thermal ALD of Rh on Rh(211) from Rh(acetylacetonate)(CO)2, followed by NH3 (doses: 10 Pa for 2 s then 100 Pa for 10 s, with 5 s purges, acac: acetylacetonate) was studied in a mean-field microkinetic model on rev-vdW-DF2 (worse than guessing on published processes) (remark: this model missed its lab check; every site acts as a step edge in the model; the precursor already loosens a ligand as it lands; the model has no sink for the precursor's carbon, so any that stays limits growth; saturation is unsure, as dense layers rebuild the surface; self-limited growth, with solid C favoured), where its net number of Rh atoms deposited per unit area per cycle at 300 °C equals 0.49 atoms/nm². Within a mean-field microkinetic model on rev-vdW-DF2 (worse than guessing on published processes), thermally driven atomic layer deposition of RhSi on RhSi(011) (MnP prototype, b < a < c, Si termination) with a three-pulse RhCl3–SiCl4–H2 cycle (doses: 10 Pa for 2 s then 100 Pa for 10 s then 100 Pa for 10 s, with 5 s purges) (remark: this model missed its lab check; growth from the precursor alone may be false; saturation is unsure, as dense layers rebuild the surface; self-limited growth, off the film's composition; not yet steady; growth may be false, as a reactant would probably just condense) is found to have a net number of Rh atoms deposited per unit area per cycle at 100 °C of 0.48 atoms/nm² and a net number of Si atoms deposited per unit area per cycle at 100 °C of 0.00 atoms/nm².